mercuric chromate (No. 14) by HSE06 => calculated electronic band gap 3.00 eV
LiCu2BP2O8(OH)2 (No. 15) by HSE06 => calculated electronic band gap 4.20 eV
Ba3(BO3)Br3 (No. 2) by HSE06 => calculated electronic band gap 5.50 eV
La2CuNiO5 (C2/c) by r2SCAN+U => calculated electronic band gap 1.36 eV
aluminum nitride (No. 203), start: HSE06 by GW (G0W0@HSE06) => calculated electronic band gap 5.35 eV [observed: AlN (2H, P63mc): band gap = 6.2 eV (direct)]
KTi(CN2)2 (No. 164) by r2SCAN => calculated electronic band gap 0.88 eV
BiCoGaO6 (No. 150) by r2SCAN+U+rVV10 => calculated electronic band gap 0.98 eV
Fe11O16 (Cc) by r2SCAN+U => calculated electronic band gap 0.85 eV
Bi2TeSe5 (No. 1) by r2SCAN+rVV10 (remark: without spin-orbit coupling) => calculated electronic band gap 0.16 eV
Hf2WO7 (No. 1) by r2SCAN+rVV10 => calculated electronic band gap 2.30 eV
W2RuSi3 (P212121) by r2SCAN => calculated electronic band gap 0.00 eV
NaMoRe2O6 (No. 2) by r2SCAN => calculated electronic band gap 0.18 eV
Mn4HTe2Br3 (No. 4) by HSE06 => calculated electronic band gap 1.04 eV
WO3(N2O4) (No. 4) by r2SCAN+rVV10 => calculated electronic band gap 1.68 eV
TlRhO3 (No. 227) by r2SCAN => calculated electronic band gap 0.00 eV
YSc(BO3)2 (R-3) by r2SCAN => calculated electronic band gap 5.16 eV
ThCo2 (No. 131) by r2SCAN => calculated electronic band gap 0.00 eV
BaHgIn2Te4 (No. 125) by G0W0 with spin-orbit coupling => calculated electronic band gap 0.91 eV
K2Ag4Te3 (No. 12) by HSE06 => calculated electronic band gap 0.75 eV
Sr2NbMoO6 (No. 14) by HSE06 => calculated electronic band gap 1.23 eV
PbSnSe3 (No. 62) by r2SCAN+rVV10 => calculated electronic band gap 0.24 eV
Cr5Ge (No. 131) by r2SCAN => calculated electronic band gap 0.00 eV
Mn2SiTe4 (No. 49) by HSE06 => calculated electronic band gap 1.38 eV
TaSi (No. 62), spin-paired calculation by r2SCAN => calculated electronic band gap 0.00 eV